Calculated properties

At the r²SCAN+rVV10 level, MgGaAlTe3Se (space group P1) shows a Ga 4s orbital occupancy per atom of 1.1, a Ga 4s-band center vs. VBM (occupied states) of -6.72 eV, a Ga 4p orbital occupancy per atom of 1.9, an Al 3p orbital occupancy per atom of 1.8, a Te 5s orbital occupancy per atom of 1.7 and a Te 5s-band center vs. VBM (occupied states) of -10.50 eV.
According to r²SCAN+rVV10, SrPt₄Bi₁₂ (space group Im-3) has a G of 18.2 GPa, a modulus of elasticity in tension of 50.7 GPa, a Poisson ratio (ν) of 0.39, a volumetric mass density of 11.4 g/cm³, a bulk modulus (K) of 75.8 GPa and a universal elastic anisotropy (A_U) of 1.0.
At the DFT-r2SCAN level, VWPd₄ (space group P4/mmm) shows a formation energy from the elements of -0.16 eV atom⁻¹.
At the DFT-HSE06 level, CsRbSeF₆ (space group P3m1) shows a computed energy band gap of 5.65 eV.
At the DFT-r2SCAN level, Pt2TiIn (space group Pmmn) shows an unsigned quadrupole coupling constant (QCC) of In of 65.9 MHz and a position of the highest-frequency peak in the indium NQR spectrum of 10.9 MHz.
According to r²SCAN+rVV10, Ag2CdSnSe3S (space group Cm) has a conduction-band density-of-states effective mass of 0.067 m₀, a CB effective density of states at 300 K of 4.4e+17 cm⁻³, a ΔE to next CB of 2.20 eV, a m_h* of 0.57 m₀, a hole density-of-states effective mass of 1.0 m₀ and a valence-band effective DOS at 300 K of 2.6e+19 cm⁻³.
According to DFT-r2SCAN, Rh₅In₇ (space group I4mm) has a D(E_F) of 0.61 per eV per atom.
At the DFT-r2SCAN level, Pb₂TeO₅ (space group C2/c) shows an average atomic basin volume of lead from Bader analysis of 21.4 Å³, an average atomic basin volume of tellurium from Bader analysis of 8.8 Å³ and an average atomic basin volume of oxygen from Bader analysis of 13.4 Å³.